We ran r²SCAN+rVV10 on Sb_3 supported on β-Si3N4 (10-10) with 4.5 NH2 per nm² and 4.5 NH per nm² (minimum-energy surface-parallel geometry) and found that its r_min(Sb-Sb) within the cluster is 2.76 Å, its distance to the nearest surface N atom is 2.34 Å, its Q_Bader of the cluster is -0.08 e, its net spin magnetization of the cluster by Hirshfeld partitioning is 1.0 μB and its cluster–substrate binding energy excluding the relaxation of the detached cluster (positive = bound) is 1.23 eV. When a 6-atom Sb cluster on Rh(111) (lowest heaped or upright form) is calculated with GGA-PBEsol, the r_min(Sb-Sb) within the cluster is 2.69 Å, the distance to the nearest surface Rh atom is 2.51 Å, the Q_Bader of the cluster is 1.50 e, the net spin magnetization of the cluster by Hirshfeld partitioning is 0.0 μB and the cluster–substrate binding energy excluding the relaxation of the detached cluster (positive = bound) is 11.15 eV. We ran r²SCAN+rVV10 on Sb_2/ZnO(10-10) (wurtzite, bare surface) (minimum-energy surface-parallel geometry) and found that its r_min(Sb-Sb) within the cluster is 2.74 Å, its distance to the nearest surface O atom is 2.10 Å, its Q_Bader of the cluster is 0.71 e, its net spin magnetization of the cluster by Hirshfeld partitioning is 0.0 μB and its cluster–substrate binding energy excluding the relaxation of the detached cluster (positive = bound) is 2.69 eV. We ran r²SCAN+rVV10 on 3-atom Sb cluster on the Cu(100) surface (minimum-energy surface-parallel geometry) and found that its r_min(Sb-Sb) within the cluster is 2.91 Å, its distance to the nearest surface Cu atom is 2.56 Å, its Q_Bader of the cluster is 0.11 e, its net spin magnetization of the cluster by Hirshfeld partitioning is 0.0 μB and its cluster–substrate binding energy excluding the relaxation of the detached cluster (positive = bound) is 8.84 eV. When Sb_6 on bare Ge(100)-p(2×2) with tilted (buckled) dimers (minimum-energy surface-parallel geometry) is calculated with r²SCAN+rVV10, the r_min(Sb-Sb) within the cluster is 2.85 Å, the distance to the nearest surface Ge atom is 2.65 Å, the Q_Bader of the cluster is 0.24 e, the net spin magnetization of the cluster by Hirshfeld partitioning is 0.0 μB and the cluster–substrate binding energy excluding the relaxation of the detached cluster (positive = bound) is 10.14 eV. When the clean RuO2(110) surface with an adsorbed Sb_5 cluster (most stable isomer not lying flat on the surface) is calculated with GGA-PBEsol (remark: the slab's magnetism may be an artefact), the r_min(Sb-Sb) within the cluster is 2.74 Å, the distance to the nearest surface O atom is 2.04 Å, the Q_Bader of the cluster is 2.46 e, the net spin magnetization of the cluster by Hirshfeld partitioning is 0.0 μB and the cluster–substrate binding energy excluding the relaxation of the detached cluster (positive = bound) is 8.46 eV.